Within rev-vdW-DF2, the loss of one F atom from adsorbed Ti(NH3)F to the N/Ti-terminated TiN(100) surface, leaving Ti(NH3)* and F* is found to have a r(Ti···F) of the scissile bond in the transition structure of 2.66 angstrom, a ν_imag of the transition state (magnitude, slab frozen) of 82 cm^-1, a net atomic Bader charges summed over the adsorbate in the transition state of 0.31 e and a change in forward activation energy on including zero-point energy of 0.00 eV. Within rev-vdW-DF2, TiF3_ad → TiF2_ad + F_ad on Al-terminated γ-TiAl (110) is found to have a r(Ti···F) of the scissile bond in the transition structure of 3.17 angstrom, a ν_imag of the transition state (magnitude, slab frozen) of 146 cm^-1, a net atomic Bader charges summed over the adsorbate in the transition state of -1.68 e and a change in forward activation energy on including zero-point energy of -0.02 eV.